Calculated properties

## C7H7NO2Te4 [P21/c]
rVV10 results
calculated Eg: 0.4 eV

## ordered Ta0.5Nb0.5VCr [Imm2]
LAK results
remark: doubtful: it includes the strain energy of another functional's geometry
formation energy per atom: 0.1 eV atom⁻¹

## gallium orthotantalate [P1]
r2SCAN meta-GGA results
a: 6.784 Å
lattice parameter b: 6.815 Å
cell parameter along the c axis: 7.203 Å
ρ: 8.076 g cm⁻³
mean nearest-neighbour (NN) spacing: 1.916 Å

## Ir2Ta [Fd-3m]
GGA-PBEsol results
Hill-averaged Poisson ratio: 0.308
longitudinal sound speed in the polycrystalline material: 5.063 km s⁻¹
vt (polycrystal): 2.669 km s⁻¹
θD from elastic constants: 354.9 K

## Cs2I6LiY [Fm-3m]
B1WC results
calculated Eg: 4.0 eV

## InAlP2 [P3m1]
HSE06 hybrid DFT results
V/N: 23 Å3/atom

## Nb2Se8WZr [Pmm2]
r2SCAN+D3(BJ) results
V/N: 23 Å3/atom

## TaNbCN [Cm]
SevenNet-l3i5 (machine-learned potential) results
VRH shear modulus G: 105.1 GPa
Young's modulus (Voigt–Reuss–Hill average): 281.4 GPa
highest Γ-point phonon frequency of the simulation cell: 697.7 cm⁻¹
energy difference ΔE with respect to the C2/m ordered configuration: -3.025 meV atom⁻¹
Hill-averaged Poisson ratio: 0.338
longitudinal sound speed in the polycrystalline material: 6.224 km s⁻¹

## AgClRb2 [Cmcm]
r2SCAN meta-GGA results
remark: without LO-TO splitting
ω_max(Γ): 143 cm⁻¹

## infinite-layer CuO2Sr
HSE06 hybrid DFT results
V/N: 13 Å3/atom

## S4TaY [P2/m]
HSE06+D3(BJ) results
calculated Eg: 0.7 eV

## ordered NaSe0.5S0.5 [P6_3mc], -1.6% isotropic strain within the (10-10) plane
vdW-DF2 results
electron band mass: 0.39 m_e

## HfMo5 [Cmmm]
HSE06 hybrid DFT results
θD from elastic constants: 419.8 K

## ordered W0.25Mo0.75Se2 [P-6m2]
r2SCAN+D3(BJ) results
hole effective mass (harmonic mean over directions): 0.945 m_e

## ordered SrPb2I5.5Br0.5 [Pm]
HSE06 hybrid DFT results
calculated Eg: 3.0 eV

## CoMnZn2 [P4/mmm]
PBEsol+SOC results
mean density of states in a window of roughly ±0.2 eV centred on EF: 0.719 states/eV per atom
largest on-site spin moment: 3.043 Bohr magnetons
largest single-atom μ_orb (magnitude): 0.067 Bohr magnetons